Computed values

* RhSi (Pnma), dissolved Ir, rich limits set by the pure elements or spontaneous vacancies, ignoring other compounds: RPBE on r2SCAN geometries (remark: the same calculation in r2SCAN missed its lab check; may not be converged with the cell's size; this route is in doubt) activation energy for Si-vacancy-mediated diffusion at equilibrium under Rh-rich conditions, referenced to the most stable site 3.09 eV, equilibrium activation energy for diffusion by the Si vacancy mechanism, relative to its most stable site (Si-rich limit) 7.83 eV
* wurtzite AlN, O–O complex (ON–ON), charge -1, spin 1/2, about C1 symmetry, nucleus: Al with 1 O at 1.80 Å, 2 N at 1.90 to 1.91 Å and 1 Al at 2.54 Å, 2.9 Å from the atom with the most spin: PBEsol on HSE06 geometries (remark: this charge is never the stable one; the isotropic part lacks core polarization) isotropic ²⁷Al HFCC 177 MHz, ²⁷Al dipolar hyperfine coupling b (A∥ = a_iso + 2b) 20.0 MHz
* an intermediate of the gas-phase ligand exchange MoO2F2 + TiCl4 → MoO2ClF + TiCl3F, singlet, with both the old and the new bonds: ωB97X-D3(BJ) ΔS(298 K, 1 bar) relative to separated reactants -159.1 J/(mol K), Hirshfeld group charge Q of the atoms originating from the first reactant -0.04 e
* m-ZrO2, Ta–Mg complex (TaZr–MgZr), charge -2, spin 1/2, about C1 symmetry, nucleus: Zr with 7 O at 2.06 to 2.28 Å, 3.45 Å from the atom with the most spin: r2SCAN on HSE06 geometries (remark: hardly checked against measurements for such a metal; the isotropic part is numerically unsure by about 3 MHz; the isotropic part lacks core polarization; in a test radical the isotropic part was over 25% off the all-electron value) ⁹¹Zr isotropic hyperfine coupling constant -9.77 MHz
* intermediate of the gas-phase ligand exchange Pt(CH3)3Cp + Zn(C2H5)2 → Pt(C2H5)(CH3)2Cp + Zn(C2H5)(CH3), in the singlet state, with the new bonds and those yet to be cleaved: PW6B95-D3(BJ)//ωB97X-D3(BJ) (remark: not checked against measurements) enthalpy at 298 K with respect to the infinitely separated reactants 79.5 kJ/mol
* diamond cubic Si, Zn–Pt complex (ZnSi–PtSi), charge -1, spin 1/2, about Cs symmetry, nucleus: Si with 4 Si at 2.35 to 2.36 Å, 5.9 Å from the atom with the most spin, mean of 2 alike: HSE (remark: sensitive to the k-mesh) spin-up minus spin-down electron count in the atom's Voronoi cell 0.027 electrons, local s-channel spin population (PAW-sphere projection) 0.003 electrons, p-projected spin magnetization within the atom's PAW sphere 0.010 electrons, atomic d spin population ρd (PAW sphere) 0.001 electrons
* Si2H6* → SiH3SiH2* + H* on the Si-terminated TaSi2(10-12) surface with 7.9 CH3/nm² preadsorbed, cell cross-section 1.53 nm^2: harmonic transition-state theory on RPBE//rev-vdW-DF2 (remark: the surface itself rearranges; an adsorbed state may be short-lived; it may split as it lands; the layer has a lower arrangement that the search missed; the layer rearranges into a higher form than its reference, and a lower one may exist; the barrier may be too low, as DFT didn't follow the whole path; the reactant is unbound in this method, so this means little) lg(k_fwd/s⁻¹) at 200 °C -0.8, lg(k_fwd/s⁻¹) at 300 °C 1.1, lg(k_fwd/s⁻¹) at 400 °C 2.5
* wurtzite Al0.67Sc0.33N(0001) thin-film capacitor with its top and bottom Mo(110) electrodes shorted together, 8 cation planes thick, ordered alloy with zigzag chains of the rarer cation, bcc Mo strained to fit the film, abrupt single-domain model, with 1 N removed and 1 O added for each outermost cation at its top interface, polarized toward the top interface, planes counted from the interface that the polarization points away from: r2SCAN+rVV10 (remark: not checked against measurements) mean cation Bader charge q_Bader in cation plane 7 2.25 e, mean cation Bader charge q_Bader in cation plane 8 1.63 e
* bare TiN(100), Al atom (in AlCl2; bonded to 2 Cl, and to N and Ti of the surface) of the adsorbed product of the step AlCl3 → AlCl2* + Cl*, coverage 0.86 per nm²: RPBE ΔSCF on r2SCAN+rVV10 geometries (remark: its lab check passed, but had no case like this; its calibration, in a metal, may not carry over; the product may have lower forms) EB(Al 2p3/2) (EF = 0, calibrated to one experimental line) 73.46 eV
* Pd diffusion along the (11-22)[1-100] symmetric tilt grain boundary in hcp Ru: RPBE (remark: the same calculation in r2SCAN missed its lab check) Ea along [1-100], with any defect formation energy included 3.93 eV, Ea along [11-2-3], with any defect formation energy included 3.21 eV, activation energy difference relative to bulk diffusion, along the easiest direction -1.41 eV, Qgb,min − Q_bulk + E_seg -1.65 eV
* bare Si0.5Ge0.5(100), with buckled dimers (p(2×2)), surface Ge atom (bonded to 3 Si, and to Ga of the adsorbate; 0.3 Å below the adsorbate-free surface's top heavy atom) beside reacted GaMe3 (split into C2H6Ga (on Ge) and CH3 (on Si)), coverage 0.82 per nm²: HSE06 ΔSCF on r2SCAN+rVV10 geometries (remark: its lab check passed, but had no case like this; one random arrangement of the alloy; a 3p hole stands in for the 3d one; other products may be lower) Ge 3d5/2 binding energy (referenced to the vacuum level of the adsorbate-free surface, calibrated to one measured line) 33.87 eV, Ge 3d5/2 binding energy shift relative to the substrate peak -0.07 eV
* (101)-oriented alpha-cristobalite SiO2 with a silanol number of 4.9 OH/nm2 (all single silanols), reaction O-Si(NMe2)3* + H2O → O-Si(NMe2)2(OH)* + HNMe2 (co-reactant's ligand exchange; following O-H* + Si(NMe2)4 → O-Si(NMe2)3* + HNMe2; the grafted Si is bonded to one O of the surface), slab area 1.63 nm² per cell: r2SCAN+rVV10 μ_after − μ_before for the surface in this step (per cell, outward component, without any gaseous product) -0.27 e Å
* Au on Ta's site in amorphous TaB2, mean over sites: r²SCAN (remark: not checked against measurements; a learned potential made the glass; some hops differ from the host atom's; only 2 sites gave a value; sites were chosen for an easy hop of the host's atom) binding energy to a neighboring Ta vacancy (positive = attractive) 0.36 eV
* reaction Ni(iPr-amd)2* → Ni(CH3CH(CH3)NC(CH2)NCH(CH3)CH3)(iPr-amd)* + H* on Ni/Si-terminated NiSi(111) precovered with 0.6 iPr-amd per nm², 1.54 nm² cell, iPr-amd: N,N'-diisopropylacetamidinate: optB88-vdW//rev-vdW-DF2 (remark: the same calculation in rev-vdW-DF2 missed its lab check on clean surfaces' barriers) transition-state energy referenced to the vapour-phase reactant -1.35 eV
* ScAl (#221), isolated [111] nanowire with a diameter of 1.26 nm, made, 38-atom Al19Sc19 repeat unit: RPBE on rescaled r2SCAN geometries (remark: not checked against measurements; partly reconstructed from the ideal cut) per-atom excess energy E_exc vs. bulk (0 K) 0.456 eV/atom, energy relative to bulk, normalised to the nominal surface area (T = 0 K) 1.17 J/m^2
* 4H-SiC, Ti–P complex (TiSi–PSi), charge-state-specific ground-state geometry: HSE (remark: not checked against measurements) change in defect formation energy at -1.5% volumetric strain under hydrostatic deformation, charge state +1, Fermi level at the VBM 54 meV, change in defect formation energy at +1.5% volumetric strain under hydrostatic deformation, charge state +1, Fermi level at the VBM -53 meV, formation energy at -2% (001) biaxial strain relative to the unstrained crystal, charge state +1, Fermi level at the valence band maximum 288 meV, formation energy at +2% (001) biaxial strain relative to the unstrained crystal, charge state +1, Fermi level at the valence band maximum -142 meV, E_form(ε = -1%) − E_form(ε = 0), uniaxial σ ∥ [100], q = +1, EF = EV, lowest-energy orientation 95 meV, E_form(ε = +1%) − E_form(ε = 0), uniaxial σ ∥ [100], q = +1, EF = EV, lowest-energy orientation -31 meV
* extra Cl atom on RhAl(110) (Al/Rh termination) at a pre-existing Cl coverage of 6.9 nm⁻², cell cross-section 1.01 nm^2: rev-vdW-DF2 q_Bader(ads) -0.66 e, work function shift upon adsorption 0.11 eV, wavenumber of the stiffest harmonic adsorbate mode 237 1/cm
* rutile SnO2 (P42/mnm), N on O's site next to Zn on Sn's site, charge +3, C1 symmetry, local vibrational mode: the 2nd highest of 3, an asymmetric O-N-O stretch: r²SCAN mode kinetic energy fraction on the defect N 0.66, fractional contribution to the kinetic energy of the mode from one oxygen atom located 1.27 Å from the defect nitrogen 0.21, fractional contribution to the kinetic energy of the mode from one oxygen atom located 1.26 Å from the defect nitrogen 0.11, vibration angle of the defect's N atom with respect to the c-axis 47 degrees
* hcp Ru(0001) / L12 Zr3Al(111) junction, bottom-to-top order, 16:3 surface-cell match, maximum strain 0.4%, 30° twist between close-packed rows of successive crystals: r²SCAN (remark: an idealized interface) interfacial layer separation between the bottom Ru and the top Zr3Al 2.32 angstrom, shortest Ru–Al bond across the interface of lower Ru and upper Zr3Al 2.52 angstrom, shortest Ru–Zr bond across the interface of lower Ru and upper Zr3Al 2.52 angstrom
* TaN (P-62m), Be migration by the vacancy mechanism, on Ta's site, paired with a vacancy of Ta: PBEsol on r2SCAN geometries (remark: not checked against measurements; may not be converged with the cell's size) impurity–vacancy binding energy (positive if attractive) 0.22 eV
* bare Rh(111) surface, band of the skeletal bend at CH bonded to two C and Rh (mixed with the antisymmetric Rh-C stretch of CH bonded to two C and Rh; Rh-C stretch of CH bonded to two C and Rh; the 3rd highest in wavenumber of 3 such; one mode per cell) at the reacting site before the step C5H5* + H* → CpH (earlier: CpH dissociates at a bond to H), supercell cross-section 1.0 nm²: GGA-PBEsol (remark: not checked against measurements) IR intensity per cell with the field normal to the surface 0.0 km/mol
* CuAl2 (#140), unsupported (101) film with a thickness of 1.12 nm, made, 18-atomic-layer slab, Al-terminated on both sides, unrelaxed spacing of 0.34 Å to the subsurface Cu layer, ordered O adlayer of 4.3 atoms/nm² on the top surface: PBEsol on rescaled r2SCAN geometries (remark: this method missed its lab check on elements' work functions) (Φ_top + Φ_bottom)/2 4.72 eV
* amorphous Ga-Zn oxide (Ga:Zn = 1:1), O atom (bonded to 2 Ga and 1 Zn; 3.61 Å from the defect) at interstitial H (charge +1; as a hydroxyl; nearest metals Zn at 2.2 Å, Zn at 2.5 Å, Ga at 2.7 Å, Zn at 2.7 Å and Ga at 2.8 Å): LAK on r2SCAN geometries (remark: such values missed their lab check; a learned potential made the glass; includes a lasting rearrangement of the glass) ¹⁷O NMR quadrupolar coupling parameter C_Q 5.12 MHz
* CoSi2 (#225), randomly distributed substitutional Cu on Co sites, c = 12.1/100 per lattice site, or 36% relative to Co sites only: GGA-PBEsol typical dNN(Cu–Cu) 3.79 angstrom, typical dNN(Cu→Co) 3.78 angstrom, typical dNN(Cu→Si) 2.34 angstrom, typical dNN(Co–Co) 3.79 angstrom, typical dNN(Co→Si) 2.27 angstrom, typical dNN(Si–Si) 2.61 angstrom